crystal, space group, case, functional, remark, electron effective mass [electron masses], lab value
TiSiC2, "P3m1, trigonal", -, DFT-PBE, -, 0.94, -
ordered MoSe0.25Te1.75, "P3m1, trigonal", -, GLLB-SC, -, 0.78, -
AuK2F5, "Cmcm, orthorhombic", -, DFT (LDA), doubtful, 6.51, -
Cd3Pb2S4Se, "Imm2, orthorhombic", fixed Pb2Zn3S4Se cell, DFT-PBE, -, 1.32, -
ordered Ga0.2Al0.8Sb, "I-4, tetragonal", -, RPBE, doubtful, 0.07, -
MoHfLi2O6, "R3, rhombohedral", -, DFT-PBEsol, doubtful, 2.55, -
AlScY2N4, "R-3m, rhombohedral", -, DFT-PBE, doubtful: the gap is so narrow that the bands may be inverted, 0.25, -
Ga2AlPAs2, Pm, "+2% biaxial strain in the (001) plane, other dimensions held", PBE+D3(BJ), -, 0.06, -
BAlP2, R3m, -, DFT-r2SCAN, -, 0.32, -
ZnCd2MgO4, "R3m, rhombohedral", -, DFT (LDA), doubtful: the gap is so narrow that the bands may be inverted, 0.07, -
W3MoO12, R-3, "+2% biaxial strain in the (11-20) plane, other dimensions held", DFT-PBE, doubtful, 0.23, -
Sn2GeSiO8, "P3, trigonal", -, DFT-PBEsol, -, 0.50, -
Al3GaIn2N6, "Cm, monoclinic", biaxially strained by -0.75% in the (001) plane, DFT-PBE, -, 0.19, -
BN, P63/mmc, "+1% biaxial strain in the (0001) plane, other dimensions held", vdW-DF-C09, -, 0.54, -
ordered GaP0.4As0.6, "I-4m2, tetragonal", "uniaxial [100] strain of +1%, laterally clamped", DFT-PBE, -, 0.04, -
InBi2SbTe6, -, atomically thin sheet, DFT-PBEsol, -, 0.32, -
Mo4S3Se3Te2, "Pm, monoclinic", -, PBE+D3(BJ), doubtful, 0.53, -
In4Ga4SSe7, Pm, +2.4% uniaxial strain along [010], PBE+D3(BJ), doubtful: the gap is so narrow that the bands may be inverted, 0.08, -
GeSi2N4, Imma, -, r2SCAN+rVV10, -, 0.32, -
TiO2(B), C2/m, -2% uniaxial strain along [010], GFN1-xTB (tight binding), doubtful, 2.41, "unstrained TiO2 (anatase, I41/amd): electron mass 1 m_e (approximate)"
SnSrBr4, "P4/nmm, tetragonal", -, r2SCAN+rVV10, -, 0.57, -
manganese metavanadate, "C2/m, monoclinic", -, DFT-PBE, -, 1.92, -
PdPtSe2S2, "P21/c, monoclinic", -, DFT (LDA), "doubtful: the k-points may have missed a band edge, or a crossing of bands", 0.61, -
TiSnBa2O6, "Amm2, orthorhombic", "uniaxial [001] strain of +1.5%, laterally clamped", DFT-PBEsol, -, 0.44, -
barium hydride iodide, "P4/nmm, tetragonal", [100]–[001] shear strain: +1.12%, DFT-PBE, -, 0.59, -
ordered Sn0.5Ge0.5O2, "Cmmm, orthorhombic", biaxially strained by +1.5% in the (010) plane, DFT-PBE, doubtful: the gap is so narrow that the bands may be inverted, 0.14, -
lithium hexafluoroarsenate, "R-3, rhombohedral", fixed LiPF6 cell, PBE+D3, -, 1.28, -
HgSnS2, "R3m, rhombohedral", -, rev-vdW-DF2, -, 0.23, -
hafnium silicate, "I41/amd, tetragonal", -, DFT-PBE, doubtful, 2.90, -
ordered CdS0.2Te0.8, "R3m, rhombohedral", -, DFT-PBE, doubtful: the gap is so narrow that the bands may be inverted, 0.05, -
ordered Sn0.5Si0.5C, "P3m1, trigonal", fixed PbSiC2 cell, GLLB-SC, -, 0.34, -
AlGaPSb, "Pmm2, orthorhombic", -, PBE+D3, doubtful: the gap is so narrow that the bands may be inverted, 0.15, -